Simulation summary

Formula & Space group & Method & Real relative permittivity (n² − k²) at 633 nm & Imaginary part of the relative permittivity at 633 nm \\
\hline
monoclinic Ba2GeSi2 & C2/m, monoclinic & DFT-r2SCAN & 3.3 & 13 \\
tetragonal Zr2Au3 & P4/nmm, tetragonal & DFT-r2SCAN & 10 & 24 \\